* Si8C3Ge5 (Pm), at 4 GPa: r2SCAN calculated energy band gap 0.00 eV
* Al2NP (P4/mmm): r2SCAN calculated energy band gap 0.00 eV
* HfPtSe4 (P2/m), +0.5% biaxial strain in the (100) plane: mBJ calculated energy band gap 0.63 eV
* PbMgS2 (R3m): HSE06@PBE calculated energy band gap 1.89 eV
* Cd4SSe2Te (Pmm2), +2% uniaxial strain along [010]: HSE06 calculated energy band gap 1.14 eV
* NaBiZr2O6 (Amm2): PBE0 calculated energy band gap 5.42 eV
* Ga2AlP2As (P3m1), on the lattice of In2AlP2As: HSE03 calculated energy band gap 0.78 eV
* MnFe4Co3 (Cmm2), +1.5% biaxial strain in the (001) plane: WC calculated energy band gap 0.00 eV
* CdI2-type MgCl2: PBEsol calculated energy band gap 5.39 eV [experimental value: MgCl2 (R-3m): band gap 9.2 eV]
* In2GeSiO7 (Cm), +1% biaxial strain in the (001) plane: PBE+D3(BJ) calculated energy band gap 2.52 eV
* NaAgB2S4 (I422): HSE06@PBE calculated energy band gap 2.61 eV
* Rb2SiF6 (Fm-3m), +0.5% uniaxial strain along [111]: HSE06@PBE calculated energy band gap 9.56 eV